{"formula": "La2FeAlO6", "sg": "Fm-3m", "xc": "PBEsol", "average nearest-neighbor distance [Å]": 2.045}
{"formula": "hexagonal silver nickelate", "sg": "P63/mmc", "case": "on the lattice of AuNiO2", "xc": "PBEsol", "average nearest-neighbor distance [Å]": 1.969, "average Ag-site bond length (2 nearest neighbors) [Å]": 2.076}
{"formula": "Ge2SiN4", "sg": "P21/m", "case": "+3% biaxial strain in the (001) plane, other dimensions held", "xc": "PBE", "average nearest-neighbor distance [Å]": 1.819, "shortest bond length from Ge to its first coordination sphere [Å]": 1.874, "longest Ge–neighbour distance in the first coordination sphere [Å]": 1.904}
{"formula": "RuNiAg", "sg": "Fmm2", "case": "on the lattice of RuNiCu", "xc": "PBE", "average nearest-neighbor distance [Å]": 2.439, "average Ag-site bond length (14 nearest neighbors) [Å]": 2.751}